Calculated properties

- BaCu3S3 in Pm-3n, (211) slab: the study of adsorption in HSE06 (starting from r2SCAN's structures) H adsorption energy (HSE06) -0.38 eV
- Cu2BeSnTe4 in I-42m, (001) slab, slab: large: the study of adsorption in HSE06 (starting from r2SCAN+rVV10's structures) (remark: at this coverage) H adsorption energy (HSE06) 1.12 eV
- Zr6N5 in C2/m, (131) slab: the study of adsorption in HSE06 (starting from r2SCAN's structures) H adsorption energy (HSE06) -0.59 eV, E_ads of OH (HSE06) -1.319 eV, HSE06 adsorption energy of H relative to that of OH 0.73 eV
- HfZrSb in I4/mmm, (001) slab: the study of adsorption in HSE06 (starting from r2SCAN's structures) H adsorption energy (HSE06) -0.187 eV